C substituting for As in GaAlNAs (space group P3m1) (25% C) was studied in GGA-PBE, where its density of electronic states g(E) within roughly 0.4 eV on either side of the Fermi level equals 0.148 states/eV per atom.
A neutral Ni-site vacancy (site 1 of 2) in monoclinic Ni3Al5 (space group C2/m) (cell size N_atoms = 32) was studied in GGA-PBE, where its density of electronic states g(E) within roughly 0.4 eV on either side of the Fermi level equals 0.420 states/eV per atom.
Within GGA-PBE, Ta at the Mo position in rhombohedral Mo3CP2 (space group R32) (16.7% Ta-doped) is found to have a density of electronic states g(E) within roughly 0.4 eV on either side of the Fermi level of 0.383 states/eV per atom.
Within optB88-vdW, Ti4CN3 (space group P4/mmm) is found to have a density of electronic states g(E) within roughly 0.4 eV on either side of the Fermi level of 0.382 states/eV per atom.
Within GGA-PBE, a 2D form of ordered HfTa0.5Nb0.5Se4 is found to have a density of electronic states g(E) within roughly 0.4 eV on either side of the Fermi level of 0.420 states/eV per atom and a ΔE_mix vs. isostructural 2D HfTaSe4 and 2D HfNbSe4 of -1.430 meV per atom.
A neutral native Te interstitial in trigonal Pt3Se4Te2 (space group P-3m1) (cell size N_atoms = 36) was studied in vdW-DF2, where its density of electronic states g(E) within roughly 0.4 eV on either side of the Fermi level equals 0.333 states/eV per atom.
Within r2SCAN+rVV10, a neutral Ru-site vacancy in hexagonal ReRuB4 (space group P-6m2) (cell size N_atoms = 24) is found to have a density of electronic states g(E) within roughly 0.4 eV on either side of the Fermi level of 0.255 states/eV per atom.
Within r2SCAN+D3(BJ)-ATM, a neutral native Zr interstitial in orthorhombic ZrSi2 (space group Cmcm) (cell size N_atoms = 30) is found to have a density of electronic states g(E) within roughly 0.4 eV on either side of the Fermi level of 0.361 states/eV per atom.
Within r2SCAN meta-GGA, Nb at the Ti position (next to 6 Se) in hexagonal TiSeTe (space group P-6m2) (25% Nb-doped) is found to have a density of electronic states g(E) within roughly 0.4 eV on either side of the Fermi level of 0.595 states/eV per atom.
Within r2SCAN meta-GGA, RuNi2AgAl4 (space group R-3m) is found to have a density of electronic states g(E) within roughly 0.4 eV on either side of the Fermi level of 0.279 states/eV per atom.
rock-salt ZrN was studied in rSCAN, where its density of electronic states g(E) within roughly 0.4 eV on either side of the Fermi level equals 0.305 states/eV per atom.
Within r2SCAN meta-GGA, Co3Pt2Cu3 (space group P-4m2) is found to have a density of electronic states g(E) within roughly 0.4 eV on either side of the Fermi level of 0.722 states/eV per atom, a spin polarization around the Fermi energy of -69.78 % and a maximum local spin moment of 2.159 μ_B.
A neutral Fe vacancy in FeSe (space group P4/nmm) (under -1.5% of biaxial strain in the (001) plane, 32-atom cell) was studied in rev-vdW-DF2 (remark: doubtful: the cells may be in different spin or electronic states, so their differences needn't come from the stated change), where its density of electronic states g(E) within roughly 0.4 eV on either side of the Fermi level equals 0.826 states/eV per atom, its spin polarization around the Fermi energy equals -3.94 %, its net spin magnetic moment per cell equals 0.704 μ_B and its maximum local spin moment equals 0.468 μ_B.
A neutral Ti-site vacancy (next to 2 C and 4 N) in monoclinic Ti5CN4 (space group C2/m) (cell size N_atoms = 30) was studied in GGA-PBEsol, where its density of electronic states g(E) within roughly 0.4 eV on either side of the Fermi level equals 0.292 states/eV per atom.
Within r2SCAN meta-GGA, a neutral native Co interstitial in rhombohedral MoCoNi3Si7 (space group R3m) (cell size N_atoms = 36) is found to have a density of electronic states g(E) within roughly 0.4 eV on either side of the Fermi level of 0.353 states/eV per atom.
Hf5Zr2N7 (space group Immm) was studied in GGA-PBEsol, where its density of electronic states g(E) within roughly 0.4 eV on either side of the Fermi level equals 0.277 states/eV per atom.
Nb4P4Se3S (space group C2) was studied in GGA-PBE (remark: doubtful: the average over energy may be far from the value at the Fermi level itself, and can even change the other way), where its density of electronic states g(E) within roughly 0.4 eV on either side of the Fermi level equals 0.506 states/eV per atom.
tetragonal Ba2Sr2HfNbTi2O12 (space group P-4m2) was studied in GGA-PBEsol (remark: doubtful), where its density of electronic states g(E) within roughly 0.4 eV on either side of the Fermi level equals 0.165 states/eV per atom.
A neutral Pb-site vacancy in trigonal PbGe7 (space group P3m1) (cell size N_atoms = 32) was studied in GGA-PBE, where its density of electronic states g(E) within roughly 0.4 eV on either side of the Fermi level equals 0.262 states/eV per atom.
La substituting for Y in YBr (space group P-3m1) (25% La) was studied in GGA-PBEsol, where its density of electronic states g(E) within roughly 0.4 eV on either side of the Fermi level equals 1.027 states/eV per atom.
Within PBE+D3(BJ), Ga substituting for Ge in SnGeSe4 (space group P-3m1) (1 in 4) (remark: doubtful) is found to have a density of electronic states g(E) within roughly 0.4 eV on either side of the Fermi level of 0.309 states/eV per atom.
C15 ScNi2 was studied in r2SCAN meta-GGA, where its density of electronic states g(E) within roughly 0.4 eV on either side of the Fermi level equals 0.760 states/eV per atom.
Within GGA-PBE, As substituting for Si (site 3 of 4) in CoNi3Si8 (space group R-3m) (4.17% As) is found to have a density of electronic states g(E) within roughly 0.4 eV on either side of the Fermi level of 0.257 states/eV per atom.
PtPdSi2 (space group P21/m) (under -3% of biaxial strain in the (010) plane (on the ordered crystal's own axes)) was studied in GGA-PBEsol, where its density of electronic states g(E) within roughly 0.4 eV on either side of the Fermi level equals 0.228 states/eV per atom.
orthorhombic ZrTaIr2Si2 (space group Pmn21) was studied in PW91, where its density of electronic states g(E) within roughly 0.4 eV on either side of the Fermi level equals 0.487 states/eV per atom.
Sb at the Ge position (next to 1 Pb and 3 Si) in rhombohedral PbSiGe2 (space group R3m) (1 out of 14) was studied in GGA-PBE, where its density of electronic states g(E) within roughly 0.4 eV on either side of the Fermi level equals 0.214 states/eV per atom.
Within r2SCAN meta-GGA, a neutral native Y interstitial in tetragonal Y2PtZn (space group P4/mmm) (cell size N_atoms = 32) is found to have a density of electronic states g(E) within roughly 0.4 eV on either side of the Fermi level of 0.594 states/eV per atom.
Within GGA-PBEsol, a neutral Nb-site vacancy in trigonal NbSi2 (space group P3212) (cell size N_atoms = 27) is found to have a density of electronic states g(E) within roughly 0.4 eV on either side of the Fermi level of 0.325 states/eV per atom.
A neutral Ir-on-Fe antisite in FeIrMn2 (space group Fm-3m) (32-atom cell) was studied in LAK, where its density of electronic states g(E) within roughly 0.4 eV on either side of the Fermi level equals 0.996 states/eV per atom, its spin polarization around the Fermi energy equals -8.82 %, its net spin magnetic moment per cell equals 78.09 μ_B and its maximum local spin moment equals 3.473 μ_B.
Within GGA-PBEsol, a neutral interstitial H atom in theta-TaN (space group P-6m2) (cell size N_atoms = 36) is found to have a density of electronic states g(E) within roughly 0.4 eV on either side of the Fermi level of 0.072 states/eV per atom.
Ru substituting for Fe in bcc Fe (space group Im-3m) (1 in 32) was studied in optB88-vdW, where its density of electronic states g(E) within roughly 0.4 eV on either side of the Fermi level equals 0.988 states/eV per atom, its spin polarization around the Fermi energy equals 28.82 %, its net spin magnetic moment per cell equals 66.06 μ_B and its maximum local spin moment equals 2.180 μ_B.
S at the Se position in tetragonal Cu2TlSe2 (space group I4/mmm) (25% S-doped) was studied in LAK, where its density of electronic states g(E) within roughly 0.4 eV on either side of the Fermi level equals 0.514 states/eV per atom.